First-principles data

ZrF₄ (β polymorph), (100) surface, reaction Zr(HCOO)2* + F* + HCOOH(g) → Zr(HCOO)3* + HF(g) at a top Zr atom (originally bonded to 6 F), 1.54 nm² supercell by RPBE//r2SCAN+rVV10 (remark: not checked against measurements) -> ligand uptake energy (negative = exothermic) 0.31 eV
amorphous Al₂O₃ with 7.2 F/nm², reaction Al* + F* + HNMe2(g) → Al(NMe2)* + HF(g) at a top Al atom (originally bonded to 2 O and 2 F), 1.11 nm² supercell by rev-vdW-DF2//r2SCAN+rVV10 (remark: not checked against measurements; one patch of a glass that a learned potential made; the surface is metastable, as it has a lower form) -> ligand uptake energy (negative = exothermic) 0.93 eV
amorphous AlF3, reaction AlBr2* + F* + SiBr4(g) → AlBr3* + SiFBr3(g) at a top Al atom (originally bonded to 5 F), 1.39 nm² cell by RPBE//r2SCAN+rVV10 (remark: not checked against measurements; a state may be metastable; one site of one small amorphous model) -> ligand uptake energy (negative = exothermic) 0.81 eV
amorphous ZrF4, reaction Zr* + F* + SiCl4(g) → ZrCl* + SiFCl3(g) at a top Zr atom (originally bonded to 6 F), 1.39 nm² cell by ωB97M-V//r2SCAN+rVV10 (remark: not checked against measurements; one site of one small amorphous model) -> ligand uptake energy (negative = exothermic) -0.24 eV
NiCl₂(10-14) surface, reaction Ni(PEt3)* + PEt3(g) → Ni(PEt3)2* at a top Ni atom (originally bonded to 5 Cl), 1.44 nm² supercell by rev-vdW-DF2//r2SCAN+rVV10 (remark: not checked against measurements; another spin state is close in energy; its electronic state is in doubt) -> ligand uptake energy (negative = exothermic) -0.92 eV
fluorinated rutile SnO₂(110) (9.3 F/nm²), reaction SnCl3* + F* + SiCl4(g) → SnCl4* + SiFCl3(g) at a top Sn atom (originally bonded to 5 O and 1 F), 1.29 nm² supercell by ωB97M-V//r2SCAN+rVV10 (remark: not checked against measurements; a state may be metastable; sensitive to the slab's thickness; the last uptake includes an O atom's return to its site) -> ligand uptake energy (negative = exothermic) 0.14 eV
clean (010)-oriented β-Ga₂O₃ slab, reaction GaCl3(py)* + pyridine(g) → GaCl3(py)2* (py = pyridine) at a top Ga atom (originally bonded to 3 O), 1.37 nm² supercell by r2SCAN+rVV10 (remark: not checked against measurements; a state may be metastable; crowded by its periodic images; the surface is metastable, as it has a lower form) -> ligand uptake energy (negative = exothermic) -0.57 eV
ZnF₂(110) surface, reaction Zn* + PMe3(g) → Zn(PMe3)* at a top Zn atom (originally bonded to 5 F), 1.65 nm² supercell by ωB97M-V//r2SCAN+rVV10 (remark: not checked against measurements) -> ligand uptake energy (negative = exothermic) -1.85 eV